Q: What does ωB97X-D3(BJ) give for gaseous Sb(SiH3)3⁻ (doublet, anion of: tris(silyl)antimony)?
A: The shortest Sb-Si distance (center to ligand) is 2.498 Å, the longest Sb-Si distance (center to ligand) is 3.032 Å, the smallest Si-Sb-Si angle is 78 degrees and the largest Si-Sb-Si angle is 88 degrees.